At the r2SCAN level, niobium incorporated on the calcium sublattice (NbCa) in CaF₂ (calcium fluoride) in Fm-3m shows a Q_Bader(Nb), q = +3 of 3.21 e, a Q_Bader(Nb), q = +2 of 2.76 e, a Q_Bader(Nb), q = +1 of 2.24 e, a Q_Bader(Nb), q = 0 of 1.65 e and a Q_Bader(Nb), q = -1 of 1.09 e.